Relaxed structures from a DFT study of these cases:
- an O vacancy with added 2 H near the interface of amorphous HfO2 on amorphous SiO2
- an O vacancy near the interface of amorphous HfO2 on amorphous SiO2

They can include metastable forms and reference structures, such as a clean host or a free molecule. Learned potentials proposed many of the starting structures, and made any amorphous part.

A periodic cell (H2Hf40O149Si35), relaxed in HSE06:
226
Lattice="11 0 0 0 11 0 0 0 24.3671" pbc="T T T"
O 6.959 3.656 0.093
Hf 7.989 7.327 0.143
Si 7.92 2.341 0.208
Hf 3.303 10.749 0.205
O 1.171 3.225 0.57
O 0.806 8.736 0.635
O 6.952 1.235 0.94
Hf 4.288 7.578 0.878
O 9.252 2.756 1.07
Hf 10.541 4.561 1.13
O 6.2 8 1.185
O 1.641 0.27 1.26
O 8.976 8.674 1.389
O 8.68 5.809 1.5
Hf 7.211 10.058 1.47
Hf 10.81 10.432 1.462
O 3.489 9.285 1.825
O 3.982 0.873 1.852
O 8.936 0.104 1.982
Hf 2.251 2.082 2.065
O 0.649 5.748 2.256
O 4.095 3.361 2.506
O 3.395 6.686 2.45
Hf 5.617 1.935 2.686
O 0.067 1.19 2.938
O 5.826 10.792 2.942
O 7.336 2.983 2.974
O 0.138 9.079 3.02
Hf 9.186 1.82 3.139
O 9.759 4.058 3.205
Hf 7.857 4.942 3.215
Hf 1.559 7.553 3.204
O 7.468 9.083 3.28
O 1.415 3.311 3.429
Hf 9.264 8.239 3.376
Hf 3.722 10.411 3.48
O 5.948 5.482 3.626
Hf 3.993 5.082 3.664
O 2.511 0.939 3.882
Hf 0.35 4.845 4.304
O 8.297 6.627 4.337
O 10.841 6.979 4.292
O 8.184 0.539 4.408
O 2.751 8.698 4.392
O 5.335 1.696 4.614
O 2.131 5.89 4.553
Hf 6.677 10.048 4.86
Hf 1.102 1.825 5.03
O 10.008 2.267 5.175
O 4.678 10.134 5.198
O 3.829 3.865 5.27
O 9.21 9.065 5.278
O 7.585 4.378 5.428
O 6.125 8.126 5.46
O 4.444 6.252 5.582
Hf 6.508 6.201 5.757
O 0.35 0.07 5.931
O 1.226 3.751 5.865
O 10.159 5.169 5.992
Hf 9.272 0.188 6.102
Hf 9.82 7.207 6.105
Hf 4.064 8.346 6.109
Hf 4.483 2.241 6.324
Hf 8.986 3.575 6.547
Hf 2.663 5.115 6.542
O 2.49 1.6 6.587
O 7.325 10.57 6.716
O 0.337 7.992 6.961
O 8.423 1.743 7.093
O 8.116 6.728 7.069
O 2.908 7.065 7.266
O 2.816 9.775 7.372
O 4.935 0.576 7.508
Hf 0.816 9.818 7.509
O 5.986 2.903 7.554
O 3.487 3.668 7.837
O 5.105 8.702 7.851
O 9.82 10.371 7.943
O 5.953 5.819 7.977
O 1.273 5.373 8.102
Hf 6.817 0.958 8.152
Hf 1.909 2.112 8.452
O 0.023 2.774 8.468
O 8.729 4.1 8.52
Hf 7.953 6.01 8.941
Hf 4.078 10.345 8.907
O 1.005 0.315 8.983
Hf 5.083 4.13 9.123
Hf 2.102 7.008 9.102
O 9.923 6.342 9.353
Hf 5.159 7.449 9.368
O 3.421 1.315 9.518
Hf 0.022 4.475 9.52
O 0.767 8.522 9.475
O 6.227 10.437 9.548
O 8.391 1.29 9.603
O 3.892 5.911 9.611
O 7.196 7.678 9.75
O 3.429 8.498 9.716
Hf 10.101 0.216 9.812
H 1.881 3.644 9.754
O 5.977 2.312 10.038
O 6.804 4.782 10.173
Hf 7.924 3.093 10.429
O 9.347 9.447 10.633
O 1.243 5.853 10.699
Hf 10.478 7.701 10.794
O 4.048 3.761 10.922
Hf 7.26 9.405 10.931
O 9.572 4.072 11.017
H 0.724 3.486 11.229
O 4.056 10.688 11.235
O 10.566 1.341 11.33
Hf 4.36 1.785 11.338
O 5.352 8.432 11.3
Hf 2.388 4.537 11.842
O 8.954 6.791 11.831
Si 4.325 9.39 12.145
O 7.497 10.944 12.114
O 2.638 2.355 12.445
O 8.188 2.448 12.439
Hf 10.354 2.848 12.53
O 0.449 7.688 12.496
O 5.683 1.731 12.821
O 3.028 8.755 12.883
Si 7.195 1.234 13.01
O 7.309 8.299 12.991
O 3.375 5.768 13.093
Si 8.439 7.147 13.28
O 0.895 4.295 13.365
O 5.266 9.828 13.431
O 2.32 0.05 13.704
Si 1.955 1.614 13.761
O 0.38 1.789 13.874
O 7.779 5.916 14.106
Si 0.124 7.696 14.058
Si 6.184 8.712 14.135
O 9.523 7.887 14.229
Si 2.385 9.523 14.176
O 5.344 7.344 14.318
Si 4.308 6.063 14.371
O 7.593 0.922 14.548
O 9.665 4.191 14.457
O 5.103 4.664 14.633
O 0.966 8.928 14.658
Si 0.241 4.739 14.78
O 0.443 6.326 14.874
O 2.728 2.291 14.998
Si 8.35 4.879 15.207
O 7.084 9.397 15.301
O 3.334 9.38 15.471
Si 7.733 10.854 15.741
O 7.216 3.882 15.785
O 3.525 6.349 15.78
Si 5.59 3.932 15.993
O 0.628 4.039 16.161
O 4.959 2.464 16.265
O 9.268 10.911 16.285
Si 3.403 2.038 16.43
O 9.027 5.661 16.431
O 3.135 0.538 16.918
O 0.346 1.468 16.935
O 6.879 0.292 17.03
Si 3.372 9.96 16.969
Si 4.255 6.227 17.227
Si 0.943 2.946 17.319
O 5.03 4.795 17.256
O 5.465 7.274 17.444
Si 10.047 0.661 17.504
O 2.551 2.931 17.485
O 4.828 9.776 17.554
Si 8.994 5.767 18.039
O 2.403 9.123 17.95
Si 6.175 10.363 18.13
O 9.175 1.803 18.28
O 3.16 6.565 18.364
O 10.313 6.543 18.512
O 7.733 6.582 18.505
O 7.027 9.052 18.551
O 10.413 10.579 18.649
O 0.254 3.357 18.723
O 8.823 4.32 18.7
Si 6.49 7.531 18.666
Si 9.713 3.07 19.147
Si 2.624 7.949 19.053
O 5.921 0.257 19.428
O 1.245 7.67 19.773
Si 10.718 7.244 19.907
O 5.86 7.151 20.101
Si 9.864 10.191 20.131
O 3.648 8.441 20.218
O 9.861 8.582 20.23
O 8.372 10.752 20.372
Si 6.957 0.473 20.635
O 9.583 2.855 20.746
O 7.124 2.057 20.796
O 10.512 6.162 21.096
Si 4.672 7.553 21.116
O 10.818 10.876 21.241
Si 8.249 2.816 21.663
O 3.87 6.26 21.664
O 6.272 10.875 21.95
O 7.71 4.286 22.023
O 5.356 8.432 22.305
O 0.944 1.845 22.609
Si 0.37 0.315 22.687
O 5.121 4.206 22.668
Si 10.62 6.554 22.67
O 0.96 7.515 22.681
O 2.522 4.094 22.756
Si 3.798 5.129 22.847
Si 6.108 9.691 22.999
O 1.673 10.268 22.974
O 8.432 2 23.06
O 9.341 7.386 23.113
Si 6.601 4.597 23.174
Si 1.932 2.78 23.51
O 6.698 6.12 23.598
Si 1.542 8.681 23.595
O 10.726 5.299 23.689
O 3.146 8.613 23.837
O 7.479 9.314 23.764
O 10.415 0.029 23.921
O 3.083 1.792 24.082
O 3.841 5.914 24.243
O 5.256 10.277 24.257

A periodic cell (H2Hf40O149Si35), relaxed in HSE06:
226
Lattice="11 0 0 0 11 0 0 0 24.3671" pbc="T T T"
O 6.951 3.665 0.079
Hf 7.975 7.335 0.123
Si 7.905 2.345 0.191
Hf 3.297 10.742 0.204
O 1.15 3.214 0.574
O 0.787 8.718 0.629
O 6.936 1.241 0.925
Hf 4.276 7.567 0.884
O 9.237 2.758 1.052
Hf 10.525 4.559 1.116
O 6.188 8 1.17
O 1.629 0.237 1.256
O 8.967 8.684 1.371
Hf 10.788 10.417 1.449
O 8.664 5.832 1.496
Hf 7.195 10.067 1.46
O 3.496 9.279 1.821
O 3.96 0.867 1.858
O 8.919 0.108 1.974
Hf 2.208 2.05 2.073
O 0.649 5.718 2.249
O 4.073 3.353 2.509
O 3.368 6.678 2.454
Hf 5.599 1.937 2.682
O 0.065 1.205 2.891
O 5.821 10.801 2.941
O 7.324 2.982 2.96
O 0.118 9.067 3.016
Hf 9.18 1.826 3.123
O 9.735 4.06 3.184
Hf 7.822 4.949 3.194
Hf 1.536 7.536 3.208
Hf 9.241 8.224 3.347
O 7.449 9.079 3.263
O 1.417 3.293 3.461
Hf 3.714 10.398 3.48
O 5.914 5.484 3.597
Hf 3.966 5.069 3.659
O 2.494 0.916 3.889
Hf 0.329 4.812 4.3
O 8.266 6.622 4.331
O 10.804 6.947 4.253
O 8.189 0.543 4.404
O 2.739 8.684 4.388
O 5.333 1.706 4.616
O 2.099 5.874 4.567
Hf 6.681 10.041 4.857
Hf 1.111 1.813 5.055
O 10.009 2.28 5.159
O 4.68 10.119 5.189
O 3.805 3.86 5.274
O 9.184 9.059 5.254
O 7.519 4.375 5.401
O 6.119 8.123 5.465
O 4.423 6.248 5.588
Hf 6.483 6.204 5.77
O 0.366 0.059 5.927
O 1.192 3.727 5.914
O 10.121 5.142 5.963
Hf 9.291 0.169 6.085
Hf 9.793 7.189 6.064
Hf 4.043 8.34 6.112
Hf 4.499 2.251 6.329
Hf 8.916 3.582 6.511
Hf 2.643 5.101 6.549
O 2.506 1.607 6.599
O 7.343 10.571 6.713
O 0.317 7.979 6.882
O 8.47 1.732 7.095
O 8.122 6.712 7.066
O 2.886 7.038 7.294
O 2.839 9.75 7.324
O 4.944 0.583 7.498
Hf 0.834 9.761 7.513
O 6.025 2.907 7.557
O 3.515 3.675 7.846
O 5.112 8.713 7.844
O 9.883 10.412 7.947
O 5.973 5.823 7.97
Hf 6.833 0.964 8.142
O 1.259 5.301 8.133
Hf 1.964 2.096 8.487
O 8.836 4.118 8.503
O 10.982 2.485 8.829
Hf 8.008 6.02 8.948
Hf 4.069 10.335 8.885
O 1.17 0.232 8.983
Hf 5.101 4.144 9.137
Hf 2.147 6.933 9.158
O 9.963 6.347 9.398
Hf 5.206 7.47 9.366
O 0.814 8.454 9.409
O 3.472 1.344 9.512
O 6.243 10.467 9.525
O 8.364 1.369 9.602
Hf 0.037 4.428 9.599
O 3.962 5.916 9.63
Hf 10.226 0.527 9.675
H 1.877 3.608 9.733
O 7.244 7.712 9.713
O 3.447 8.486 9.71
O 5.974 2.35 10.078
O 6.84 4.806 10.161
Hf 7.91 3.11 10.491
O 9.373 9.573 10.549
O 1.319 5.742 10.725
Hf 10.428 7.841 10.736
O 4.042 3.767 10.935
Hf 7.331 9.467 10.885
O 9.582 4.062 11.075
O 4.072 10.7 11.224
H 0.738 3.411 11.263
O 5.398 8.464 11.277
Hf 4.378 1.789 11.357
O 10.516 1.253 11.456
O 8.941 6.852 11.773
Hf 2.418 4.51 11.927
Si 4.36 9.399 12.129
O 7.45 10.965 12.129
O 0.439 7.705 12.419
O 2.656 2.344 12.471
O 8.17 2.462 12.485
Hf 10.35 2.807 12.586
O 5.669 1.757 12.867
O 3.056 8.753 12.854
Si 7.177 1.244 13.045
O 7.318 8.32 12.983
O 3.391 5.778 13.138
Si 8.441 7.159 13.238
O 0.908 4.263 13.4
O 5.267 9.831 13.441
O 2.348 0.045 13.699
Si 1.978 1.603 13.789
O 0.407 1.784 13.931
O 7.803 5.902 14.049
Si 0.136 7.694 13.99
Si 6.205 8.723 14.132
Si 2.405 9.511 14.148
O 9.539 7.879 14.186
O 5.375 7.349 14.337
Si 4.336 6.075 14.406
O 9.681 4.193 14.5
O 7.595 0.928 14.574
O 0.978 8.919 14.6
O 5.12 4.669 14.66
Si 0.256 4.744 14.8
O 0.462 6.333 14.826
O 2.767 2.28 15.015
Si 8.354 4.909 15.2
O 7.11 9.399 15.302
O 3.328 9.364 15.46
O 7.237 3.903 15.795
O 3.558 6.36 15.815
Si 7.764 10.847 15.752
Si 5.612 3.929 16.013
O 0.654 4.069 16.194
O 4.996 2.454 16.28
O 9.309 10.912 16.268
Si 3.439 2.027 16.447
O 8.987 5.747 16.413
O 3.174 0.526 16.931
O 0.378 1.474 16.934
Si 3.401 9.944 16.955
O 6.934 0.268 17.062
Si 0.975 2.949 17.331
O 5.04 4.773 17.283
Si 4.28 6.213 17.262
Si 10.079 0.661 17.494
O 2.583 2.924 17.495
O 5.506 7.237 17.485
O 4.874 9.744 17.493
Si 9.014 5.786 18.027
O 2.44 9.118 17.952
Si 6.193 10.334 18.131
O 9.202 1.797 18.27
O 3.18 6.558 18.393
O 10.343 6.55 18.49
O 8.867 4.312 18.628
O 7.772 6.569 18.594
O 7.035 9.031 18.59
O 10.432 10.575 18.64
O 0.288 3.341 18.742
Si 6.514 7.507 18.717
Si 9.734 3.069 19.132
Si 2.641 7.95 19.062
O 5.903 0.232 19.421
O 1.254 7.685 19.774
Si 10.727 7.25 19.893
O 5.864 7.13 20.142
Si 9.865 10.192 20.116
O 3.66 8.445 20.228
O 9.861 8.582 20.215
O 8.373 10.758 20.349
Si 6.951 0.466 20.617
O 9.568 2.873 20.729
O 7.114 2.052 20.77
O 10.512 6.165 21.078
Si 4.665 7.549 21.137
O 10.812 10.874 21.234
Si 8.232 2.817 21.641
O 3.847 6.265 21.681
O 6.274 10.872 21.938
O 7.686 4.286 21.999
O 5.343 8.434 22.323
O 0.932 1.839 22.608
Si 0.362 0.308 22.682
O 5.105 4.204 22.661
Si 10.611 6.553 22.654
O 0.953 7.51 22.672
O 2.506 4.088 22.764
Si 3.781 5.123 22.854
O 8.413 2.004 23.041
Si 6.1 9.699 22.997
O 1.664 10.26 22.973
O 9.331 7.386 23.094
Si 6.587 4.6 23.157
Si 1.916 2.772 23.515
O 6.689 6.123 23.578
Si 1.532 8.673 23.593
O 10.709 5.298 23.676
O 3.136 8.604 23.842
O 7.473 9.322 23.757
O 10.402 0.02 23.912
O 3.064 1.782 24.085
O 3.832 5.899 24.255
O 5.254 10.294 24.252

A periodic cell (H2Hf40O149Si35, charge +3, net moment 1 μB), relaxed in HSE06:
226
Lattice="11 0 0 0 11 0 0 0 24.3671" pbc="T T T"
Si 8.031 2.374 0.221
O 7.111 3.769 0.258
Hf 3.297 10.673 0.279
O 0.778 8.637 0.416
O 1.224 3.261 0.612
O 7.04 1.261 0.933
Hf 4.361 7.52 0.964
O 9.353 2.806 1.082
Hf 10.681 4.679 1.076
O 8.836 5.835 1.131
O 6.28 8.014 1.231
Hf 10.824 10.196 1.29
O 9.041 8.661 1.388
O 1.638 0.118 1.517
Hf 7.329 10.045 1.478
O 9.115 0.143 1.941
O 3.936 0.829 1.944
O 3.494 9.194 1.88
Hf 2.218 2.083 2.122
O 0.646 5.852 2.36
O 4.174 3.265 2.525
Hf 5.689 1.859 2.579
Hf 7.808 4.9 2.593
O 3.448 6.598 2.568
O 5.836 10.71 2.8
O 7.418 2.957 2.988
O 0.21 8.905 2.953
O 0.294 1.568 3.071
Hf 9.324 1.905 3.094
O 9.717 4.266 3.067
Hf 1.637 7.441 3.338
Hf 9.352 8.141 3.418
O 7.664 9.194 3.358
O 1.672 3.559 3.542
Hf 3.593 10.391 3.49
O 5.959 5.259 3.556
Hf 3.906 4.901 3.73
O 8.188 6.443 3.913
O 2.738 1.13 4.16
O 8.349 0.586 4.357
O 5.647 1.508 4.537
Hf 0.218 4.862 4.455
O 10.847 6.966 4.55
O 2.73 8.723 4.502
O 2.112 5.871 4.725
Hf 6.588 10.215 4.729
O 10.083 2.804 5.039
Hf 1.132 2.053 5.059
O 6.004 8.249 5.239
O 4.586 10.281 5.201
Hf 6.603 6.314 5.297
O 9.426 8.959 5.324
O 3.836 3.705 5.414
O 4.522 6.2 5.56
O 0.234 0.275 5.697
Hf 4.361 1.793 6.008
O 1.22 3.824 6.095
Hf 9.198 10.972 6.067
O 10.025 5.28 6.186
Hf 4.117 8.357 6.152
Hf 10.018 7.332 6.437
O 7.349 4.777 6.495
Hf 8.916 3.56 6.59
O 7.291 10.459 6.614
Hf 2.81 5.136 6.656
O 2.34 1.519 6.776
O 8.016 7.171 6.833
O 8.44 1.656 6.894
O 0.622 8.248 7.244
O 5.802 2.654 7.297
O 2.888 9.755 7.294
Hf 1.022 10.331 7.265
O 4.895 0.46 7.452
O 3.175 7.026 7.508
O 10 10.293 7.849
O 5.1 8.662 7.935
O 1.173 5.636 7.982
Hf 6.827 0.899 8.077
O 3.453 3.794 8.109
O 5.536 5.744 8.415
O 9.701 3.422 8.453
Hf 7.592 6.188 8.539
Hf 2.125 2.292 8.693
O 0.971 0.584 8.883
Hf 5.433 3.736 8.894
Hf 1.732 7.476 8.933
Hf 4.146 10.33 8.919
O 9.608 6.487 9.054
Hf 10.881 4.836 9.241
O 8.409 0.712 9.412
Hf 4.773 7.349 9.426
O 3.596 1.411 9.526
O 7.365 4.381 9.481
O 6.107 10.418 9.525
O 3.159 8.691 9.665
O 6.899 7.549 9.769
O 0.43 8.944 9.761
Hf 10.181 10.824 9.783
O 1.391 3.667 10.049
O 6.142 2.166 10.082
Hf 8.315 2.63 10.107
O 3.216 6.18 10.107
O 0.772 6.236 10.571
O 9.043 9.307 10.683
O 10.249 1.624 10.861
Hf 10.274 7.687 10.881
Hf 7.035 9.352 10.931
O 4.279 3.882 10.982
O 9.669 4.233 11.022
O 5.111 8.361 11.289
O 4.003 10.674 11.3
H 9.25 5.033 11.44
Hf 4.436 1.668 11.463
Hf 2.362 5.035 11.462
H 4.882 4.256 11.641
O 8.941 6.549 11.979
O 7.282 10.932 12.056
Si 4.182 9.341 12.211
O 2.697 2.11 12.322
O 8.187 2.366 12.363
Hf 10.234 2.742 12.506
O 0.22 8.022 12.528
Si 7.179 1.218 13.003
O 5.682 1.806 12.953
O 0.748 4.246 13.005
O 3.345 5.786 13.014
O 7.228 8.193 12.96
O 2.924 8.67 12.963
Si 8.353 7.068 13.378
O 5.204 9.767 13.422
Si 1.974 1.496 13.649
O 0.367 1.606 13.563
O 2.294 10.935 13.788
Si 0.002 7.758 14.092
Si 6.125 8.656 14.137
O 7.691 5.86 14.213
O 9.59 4.104 14.265
Si 4.239 6.027 14.346
O 5.283 7.296 14.317
O 9.401 7.858 14.328
Si 2.344 9.427 14.305
O 7.68 0.845 14.485
O 5.033 4.62 14.546
Si 0.195 4.69 14.498
O 0.389 6.267 14.588
O 0.927 8.847 14.823
O 2.61 2.275 14.892
Si 8.315 4.726 15.186
O 7.045 9.353 15.266
O 3.363 9.299 15.542
O 7.14 3.753 15.707
O 3.413 6.285 15.72
Si 7.698 10.809 15.721
Si 5.514 3.894 15.926
O 0.628 3.986 15.855
O 4.825 2.458 16.207
Si 3.27 2.022 16.346
O 9.201 10.855 16.33
O 9.123 5.351 16.412
O 2.97 0.518 16.81
O 0.203 1.526 16.815
O 6.769 0.308 16.925
Si 3.314 9.966 17.019
Si 0.824 3.005 17.142
O 5.034 4.838 17.161
Si 4.156 6.214 17.173
O 2.422 2.946 17.373
O 5.239 7.394 17.406
Si 9.978 0.693 17.493
O 4.715 9.941 17.735
Si 8.874 5.727 17.973
O 2.363 9.078 17.963
O 7.552 6.58 18.062
Si 6.154 10.439 18.127
O 9.099 1.837 18.27
O 3.056 6.468 18.323
O 0.091 3.526 18.487
O 10.125 6.59 18.468
Si 6.405 7.57 18.518
O 6.982 9.083 18.459
O 10.426 10.654 18.646
O 8.646 4.377 18.816
Si 2.582 7.869 19.028
Si 9.63 3.138 19.094
O 6.055 0.364 19.416
O 1.173 7.619 19.69
Si 10.641 7.252 19.837
O 5.92 7.156 20.01
Si 9.915 10.224 20.124
O 3.613 8.301 20.214
O 9.844 8.616 20.206
O 8.457 10.825 20.458
Si 7.036 0.554 20.657
O 9.652 2.902 20.71
O 7.188 2.141 20.845
O 10.488 6.156 21.029
Si 4.748 7.519 21.069
O 10.958 10.847 21.203
Si 8.347 2.878 21.669
O 4.06 6.201 21.722
O 6.303 10.963 21.956
O 7.84 4.339 22.127
O 5.423 8.479 22.218
O 1.125 7.506 22.477
Si 0.502 0.316 22.629
O 1.046 1.856 22.603
Si 10.763 6.575 22.566
O 2.661 4.05 22.818
O 5.249 4.141 22.808
Si 3.929 5.092 22.908
Si 6.096 9.755 22.959
O 1.813 10.271 22.974
O 8.511 2.058 23.08
O 9.518 7.457 23.052
Si 6.711 4.636 23.246
Si 1.663 8.628 23.463
Si 1.994 2.775 23.554
O 10.948 5.368 23.63
O 6.735 6.178 23.611
O 7.485 9.39 23.752
O 10.537 0.036 23.863
O 3.225 8.547 23.886
O 5.226 10.309 24.223
O 3.026 1.734 24.255
O 3.934 5.872 24.318
Hf 8.085 7.437 24.328
